- tetragonal Mg-Ag-Al compound Mg2Ag5Al (No. 123): r²SCAN incompressibility 90 GPa
- monoclinic Li4Ca2MgSi2N6 (No. 12): r2SCAN+rVV10 hole polaron level above the VBM 1.20 eV, stabilisation energy of the self-trapped hole relative to the delocalised hole 0.379 eV
- orthorhombic niobium molybdenum oxide Nb3Mo2O12 (No. 60): r²SCAN magnetization M 0.2 μB per atom
- monoclinic strontium molybdenum oxide SrMo5O8 (No. 14): r²SCAN shear modulus μ 96 GPa, elastic modulus 245 GPa